Calculations on TiNbRu₂Co₂ (space group Imm2) (+2.25% equibiaxial strain in (010), other strain components zero) with r²SCAN+rVV10 yield a computed band gap of 0.00 eV.
With r2SCAN, we obtain for LaPd₄Zn (space group Cmmm) a ΔH_f of -0.76 eV/atom.
Calculations on HfTaV₂O₆ (space group R3) (at 15 GPa) with r2SCAN yield a magnetic moment of 0.10 μB per atom.
With LDA, we obtain for ordered Ga₀.₅Al₀.₅Sb₀.₆₂₅As₀.₃₇₅ (space group P3m1) (remark: doubtful: it includes the strain energy of another functional's geometry) a ΔH_f of -0.21 eV/atom.
Calculations on B2 uranium monoarsenide with PBEsol yield a Debye temperature Θ_D from the average sound velocity of 193.5 K.
Calculations on KVN₂ (space group Fd3̄m) with HSE06 yield a computed min. direct gap of 1.336 eV.
With PBEsol, we obtain for Gd₃SbO₃ (space group C2/m) (at 5 GPa) (remark: not the ground state) a maximum local spin moment of 6.821 μB.
With r²SCAN+SOC, we obtain for HfZn₃AlGa₂ (space group C2/m) (C2/m chemical order, 67% hetero-pairs) a DOS within ~0.4 eV of E_F of 0.264 states/eV per atom.
Calculations on Ni₅AgCu₄Al₂ (space group Cm) with HSE06 yield a computed band gap of 0.00 eV.
With r²SCAN+rVV10, we obtain for FeC₄O₄ (space group Ibam) (+2% [100] uniaxial strain, lateral dimensions fixed) a computed min. direct gap of 2.387 eV.
Calculations on NbRu₅Al₄ (space group P4/mmm) (at 3 GPa) with PET-OMAD-S (machine-learned potential) yield a volume of 13.5 Å³/atom.
Calculations on Ni₈As₂P (space group C2/m) ((001) in-plane biaxial strain of -1.6%) with r2SCAN yield a volume of 11.2 Å³/atom.
With r²SCAN+D4, we obtain for C₁₄H₁₀In₂Cl₄O₄ (space group P1̄) a volume of 13.0 Å³/atom.
With EAM (force field), we obtain for CoNi₃Ag₄ (space group R3m) a volume of 14.4 Å³/atom.
Calculations on Fe7Pt (space group Cmmm) (+2% biaxial strain in the (010) plane) with WC yield a computed band gap of 0.00 eV.
Calculations on Ga₂AlP₂As (space group Pmm2) with PET-MAD-S 1.6 (machine-learned potential) yield a lowest ω_opt(Γ) (< 0 if imaginary) of 59.31 cm⁻¹.
Calculations on PbNiC₂O₆ (space group R3̄m) with M05-2X yield a magnetic moment of 0.20 μB per atom.
With rigid-ion Morse (force field), we obtain for Ba3ZrTi2O9 (space group Pmm2) (at 6 GPa) (remark: doubtful) a volume of 13.1 Å³/atom.
With PBEsol, we obtain for BaCo₃O₄ (space group Cmmm) a ΔH_f of -1.26 eV/atom.
With HSE06, we obtain for Bi₂InSbTe₆ (space group Pm) a computed min. direct gap of 1.091 eV.
Calculations on Pb₆CdSTe₆ (space group R3m) ((0001) in-plane biaxial strain of +0.5%) with PBEsol yield a computed min. direct gap of 0.522 eV.
With r²SCAN+D3(BJ), we obtain for C₉H₅F₃MoO₃ (space group P1) (at 8 GPa) a longest center-to-vertex distance in the H coordination polyhedron of 1.072 Å and a ΔV/V of -22.36 %.
With MACE-MPA-0 (machine-learned potential), we obtain for Pd₃Si (space group Pm3̄m) (remark: without LO-TO splitting) a highest phonon wavenumber at q = 0 (without LO–TO splitting) of 240 cm⁻¹.
With r2SCAN, we obtain for Cu₃AgAl₃ (space group P1) (P1 chemical order, 42% hetero-pairs) a volume of 13.7 Å³/atom.
With r²SCAN+D3(BJ), we obtain for C2H12F6N6Ti (space group C2/m) (at 4 GPa) a lowest ω_opt(Γ) (< 0 if imaginary) of 24.08 cm⁻¹.
With r2SCAN, we obtain for diindium trioxide (space group C2/m) (+3% equibiaxial strain in (001), other strain components zero) an electron band mass of 0.15 m0. In the lab, unstrained In2O3 (Ia-3) shows an electron mass of 0.3 m_e (density-of-states).
Calculations on TaVPd10 (space group C2/m) with PBEsol yield a magnetic moment of 0.08 μB per atom.
Calculations on PdNi₅Te₆Se₂ (space group R3m) with r2SCAN yield a volume of 21.2 Å³/atom.
Calculations on CdGa₄Sb₄Se (space group Cm) with SevenNet-0 (machine-learned potential) yield a compression modulus of 40 GPa.
Calculations on AgCo₄Ni₃ (space group P3m1) with PBEsol+DMFT yield a max. long-lived d moment (PM state) of 0.878 μB, a largest instantaneous d-shell magnetic moment of 1.649 μB and an effective mass enhancement of 2.245.
Calculations on ZrRhCuIn (space group F4̄3m) with r2SCAN yield a DOS within ~0.2 eV of E_F of 0.681 states/eV per atom and an avg. Fermi velocity v_F of 3.796 10⁵ m/s.
Calculations on MgCdZnPbS₄ (space group I4̄) with PET-OMAD-S (machine-learned potential) (remark: without LO-TO splitting) yield a highest phonon wavenumber at q = 0 (without LO–TO splitting) of 325 cm⁻¹.